Calculated properties

rutile O<sub>2</sub>Ti (P4<sub>2</sub>/mnm, tetragonal), point defect Cu<sub>Ti</sub>, charge -1, spin 1, about D2h symmetry, nucleus: Cu with 6 O at 1.99 Å, part of the defect and with the most spin; DD-PBE0 on HSE06 geometries (remark: transition-metal guests' couplings missed their lab check; the orbital term is left out, and may be large); ⁶³Cu anisotropic HFCC T with A∥ = A<sub>iso</sub> + 2T -16.2 MHz
corundum (Al<sub>2</sub>O<sub>3</sub>), point defect Cu<sub>i</sub>, charge +3, spin 1, about S6 symmetry, nucleus: Cu with 6 O at 1.92 Å, part of the defect and with the most spin; PBEsol on HSE06 geometries (remark: transition-metal guests' couplings missed their lab check; the orbital term is left out, and may be large); ⁶³Cu anisotropic HFCC T with A∥ = A<sub>iso</sub> + 2T -7.91 MHz
quartz (O<sub>2</sub>Si) (P3<sub>2</sub>21, trigonal), N<sub>O</sub>–Cu<sub>i</sub> center, charge +1, spin 1/2, about C1 symmetry, nucleus: Cu with 1 N at 1.82 Å and 3 O at 1.93 to 2.31 Å, part of the defect and with the most spin; DD-PBE0 on HSE06 geometries (remark: transition-metal guests' couplings missed their lab check; the orbital term is left out, and may be large); ⁶³Cu anisotropic HFCC T with A∥ = A<sub>iso</sub> + 2T 310 MHz
bixbyite In2O3 (Ia-3), Cu on In's site, charge +1, spin 3/2, on the In site with 6 O at a mean 2.18 Å, about C1 symmetry, nucleus: Cu with 6 O at 1.99 to 2.08 Å, part of the defect and with the most spin; HSE06 hybrid DFT (remark: transition-metal guests' couplings missed their lab check; the ground state is unsure; the orbital term is left out, and may be large); ⁶³Cu anisotropic HFCC T with A∥ = A<sub>iso</sub> + 2T -14.9 MHz
cubic diamond (C), point defect Cu<sub>C</sub>, charge 0, spin 3/2, about Td symmetry, nucleus: Cu with 4 C at 1.79 Å, part of the defect and with the most spin; PBEsol on HSE06 geometries (remark: transition-metal guests' couplings missed their lab check; the orbital term is left out, and may be large); ⁶³Cu anisotropic HFCC T with A∥ = A<sub>iso</sub> + 2T 0.00 MHz
wurtzite OZn, Cu<sub>Zn</sub>–V<sub>Zn</sub> center, charge -2, spin 1/2, about Cs symmetry, nucleus: Cu with 4 O at 1.82 to 2.08 Å, part of the defect and with the most spin; PBEsol on HSE06 geometries (remark: transition-metal guests' couplings missed their lab check; the orbital term is left out, and may be large); ⁶³Cu anisotropic HFCC T with A∥ = A<sub>iso</sub> + 2T 198 MHz